First-principles data

Crystal; System; Theory; Remark; Result
HfO2 (polar orthorhombic, No. 29) doped with Mg and Ta on 3.12% and 6.25% of the cation sites respectively; zero stress, single Hf29Ta2MgO64 SQS, single domain, axis 1 ∥ long axis, axis 3 ∥ P (fluorite reference); r²SCAN+rVV10; not checked against measurements; "piezoelectric constant e33 -1.41 C/m²; piezoelectric constant e31 -1.72 C/m²; piezoelectric constant e32 -1.47 C/m²; piezoelectric constant e15 -0.26 C/m²; piezoelectric constant e24 0.63 C/m²"
amorphous In-Ga-Zn oxide (In:Ga:Zn = 3:2:1); "O atom (bonded to 1 In, 1 Ga and 1 Zn; 2.88 Å from the defect) at interstitial H (charge +1; as a hydroxyl; nearest metals Ga at 2.5 Å, In at 2.7 Å, Zn at 2.8 Å, Ga at 3.1 Å and In at 3.1 Å)"; r2SCAN; "not checked against measurements; a learned potential made the glass; includes a lasting rearrangement of the glass; without the cell's charged background, about 0.2 eV higher per unit of positive charge; with the core hole its sign may differ"; "initial-state O 1s binding-energy shift (relative to its element's mean in the defect-free film) 0.01 eV; initial-state O 1s binding-energy shift (relative to the same atom without the defect) 0.21 eV"
Si monovacancy near the interface between Al2O3 and Si(001); site coordinated to 4 Si in the Si layer, 8.6 Å below its upper (001) interface with Al2O3 (interface 1); HSE06; one site in one model; "net spin moment (charge state -2) 0.00 μB; shortest distance across the vacancy, Si-Si (charge state -2) 2.60 Å"
a-InGaO (In:Ga = 1:5); O atom (neighbours Ga at 1.85 Å (which has 4 O), Ga at 1.86 Å (4 O), In at 2.18 Å (6 O)), quenched structure 6, no defects, broadening of 1 eV, energy axis shifted so the ZnO peak matches experiment; LAK with a full core hole on r²SCAN geometries; "not checked against measurements; a learned potential made the glass"; "peak cross-section of the O K-edge absorption (1st of 3 peaks) 1.11 Mb; peak cross-section of the O K-edge absorption (2nd of 3 peaks) 0.97 Mb; peak cross-section of the O K-edge absorption (3rd of 3 peaks) 0.35 Mb"
amorphous In-Ga-Zn oxide (In:Ga:Zn = 1:2:1); O atom (bonded to 3 Ga at 1.86 to 1.92 Å), defect-free, quenched sample 6; r²SCAN with semicore states; "such values missed their lab check; a learned potential made the glass"; quadrupole coupling C_Q of ¹⁷O 6.18 MHz
aqueous cleavage of the Si-H bond of Si-H at a corner of a ten-atom cage cut from silicon and capped with H, as on a (111) face (a cluster model of silicon) by F⁻ with NH4⁺; with 3 extra water molecules treated explicitly, 1 mol L⁻¹ preassembled etchant, via an associative pathway; LC-ωPBE-D3(BJ)/SMD//B3LYP-D4; "this method missed its lab check; no saddle was found, so a constrained structure stands in for it; in ωB97M-V/SMD it lies below a neighboring minimum, so is no barrier from that side"; Gibbs energy of the first transition state relative to the separated reactants (Si-F forms, 25 °C) 68.7 kJ/mol
Rh(MeCp)(chd) adsorbed on Rh(211) precovered with 7.9 NH per nm²; 1.78 nm² cell, chd: 1,3-cyclohexadiene; rev-vdW-DF2; a rough estimate, and no saddle; energy to press the molecule through the layer, relative to the gas 0.16 eV
bare (10-10)-oriented GaN surface; ordered monolayer of the phosphonic acid C18H39O3P (R-PO(OH)2 → RPO3H* + H*, R = octadecyl, H* on a surface anion), Γ = 4.06 molecules nm⁻², 2/cell; r²SCAN+rVV10 on rev-vdW-DF2 geometries; "not checked against measurements; protons moved, so the layer isn't quite the equation's product"; reaction energy per molecule (from the uncoated surface and the gas, negative if favourable) -6.01 eV
wet-etch step in which aqueous HF2⁻ breaks the Ge-O bond of the SiGe cluster model GeH(SiH3)2-OH; associative alternative to the lowest reaction path identified, at 1 M etchant with 3 more explicit waters; LC-ωPBE-D3(BJ)/SMD//B3LYP-D4; "this method missed its lab check; rough, as a constrained structure stands in for a saddle"; Gibbs energy barrier at 25 °C (largest rise from the reactants or any minimum reached first) 54.6 kJ/mol
amorphous phase of WO3; reaction W-O + NH3 → W-NH2 + H-O of one molecule with one W-O bond, at a single W–O bond (length 1.83 Å) picked for a low-lying product, the W attacked having 6 O bonded and the O leaving having 2 W, angled 112° to the bond, molecule beside it, pre-reaction; r²SCAN+rVV10; "a learned potential made the glass; other bonds change too; its cells are open ones, with large voids"; "distance from the attacked W to the leaving O 1.85 Å; distance from the attacked W to the molecule's N 2.24 Å; distance from the molecule's N to the transferred H 1.03 Å; distance from the leaving O to the transferred H 3.48 Å"
uncovered monoclinic HfO2 (001); etch step SF6(g) → 2 F (each on 2 Hf) + SF4 (on 1 O), with the surface's O-Hf formed, and Hf-O parted (SF6 breaking its S-F bond), surface unit cell of 1.06 nm²; transition-state theory on r²SCAN+rVV10; "not checked against measurements; the surface is metastable, as it has a lower form"; "log10 of the rate of crossing the barrier in s⁻¹ (from the gas at 1 Torr, per free site, 25 °C) -7.3; log10 of the rate of crossing the barrier in s⁻¹ (from the gas at 1 Torr, per free site, 250 °C) -2.7; log10 of the rate of crossing the barrier in s⁻¹ (from the gas at 1 Torr, per free site, 600 °C) 0.1; log10 of the rate constant of crossing the barrier in s⁻¹ (from the adsorbed state, 25 °C) -3.6; log10 of the rate constant of crossing the barrier in s⁻¹ (from the adsorbed state, 250 °C) 3.9; log10 of the rate constant of crossing the barrier in s⁻¹ (from the adsorbed state, 600 °C) 8.0"
the reaction Ni(cyclo[CCHCHCHCH])(Cp)* → Ni(Cp)* + cyclo[CCHCHCHCH]* on Ni/Si-terminated NiSi(010) (axes b < a < c); -; rev-vdW-DF2; "this method puts whole depositions too far uphill; an adsorbate's ring lies on the surface, and has nearly left its metal"; reaction energy (each species adsorbed separately) -0.53 eV